Calculated properties

At the HSE06 level, trigonal InGaAlAs3(11-20) in P3m1, no. 156 (4.2 Å film) shows a calculated band gap Eg of 2.41 eV.